Simulation summary

* ordered CdSe<sub>0.25</sub>S<sub>0.75</sub> (Pmn2<sub>1</sub>), p-type conduction: r2SCAN + SOC (S²σ/τ)_max at T = 300 K subject to abs(S) ≥ 100 μV/K 8.1 ×10¹⁰ W/(m K² s)